Formula, Case, Theory, Remark, "log10(equilibrium coverage) of the molecularly adsorbed species at 250 °C, as a fraction of sites and with reactions neglected"
a-TiO₂ (4.1 OH/nm²), "Mo(CO)6 adsorbed, at a gas pressure of 10 Pa, in a 1.46 nm² simulation cell", transition-state theory on HSE06-D3(BJ)//r²SCAN+rVV10, not checked against measurements; one patch of a glass that a learned potential made, -4.8
a-Al₂O₃ (7.2 OH/nm²), "acetic acid adsorbed, at a gas pressure of 10 Pa, in a 1.11 nm² simulation cell", transition-state theory on optB88-vdW//r²SCAN+rVV10, not checked against measurements; includes a surface proton's move; one patch of a glass that a learned potential made; the slab has a lower form, -0.9
(110)-oriented Mo with a (2×1) superstructure of O in threefold hollows (one O per two surface Mo atoms), "aniline adsorbed, at a gas pressure of 10 Pa, in a 1.12 nm² simulation cell", transition-state theory on optB88-vdW//r²SCAN+rVV10, not checked against measurements, -1.7
amorphous Si₃N₄ with 4.3×10¹⁴ cm⁻² NH₂ and 4.3×10¹⁴ cm⁻² NH, "bis(ethylcyclopentadienyl)ruthenium adsorbed on a full inhibitor layer of pivalic acid (bound by tBuCOOH + NH2* → C5H9O2* + NH3; 3.4 per nm²), less one molecule per cell,, at a gas pressure of 10 Pa, in a 1.16 nm² simulation cell", transition-state theory on optB88-vdW//r²SCAN+rVV10, not checked against measurements; one patch of a glass that a learned potential made; the slab has a lower form; with estimated vibrations, -4.5
"methylated amorphous SiO2 (a model of SiOCH), with 2.8 Si-CH3 and 1.4 OH per nm²", "bis(ethylcyclopentadienyl)ruthenium adsorbed on a full inhibitor layer of HCOOH (bound by HCOOH + OH* → CHO2* + H2O; 1.4 per nm²), less one molecule per cell,, 1.45 nm² cell, gas at 10 Pa", transition-state theory on HSE06-D3(BJ)//r²SCAN+rVV10, not checked against measurements; one patch of a glass that a learned potential made; the slab may have a lower form; with estimated vibrations, -7.8
clean copper (111) surface, "RuO4 adsorbed on a full inhibitor layer of 1-hexyne (bound by BuCCH → C6H9* + ½ H2; 6.1 per nm²), less one molecule per cell,, at a gas pressure of 10 Pa, in a 1.48 nm² simulation cell", transition-state theory on rev-vdW-DF2//r²SCAN+rVV10, "not checked against measurements; the inhibitors move aside, over an unknown barrier; with estimated vibrations", 0.0
Ge(100) (2×1) reconstructed surface with every dimer atom capped by one H, "SiH2Cl2 adsorbed, at a gas pressure of 10 Pa, in a 1.28 nm² simulation cell", transition-state theory on r²SCAN+rVV10, not checked against measurements, -9.5
amorphous HfO2 with 6.7 OH per nm², "(1-ethyl-1,4-cyclohexadiene)(ethylbenzene)ruthenium adsorbed, 1.19 nm² cell, gas at 10 Pa", transition-state theory on r²SCAN+rVV10, not checked against measurements; crowded by its periodic images; one patch of a glass that a learned potential made, -2.5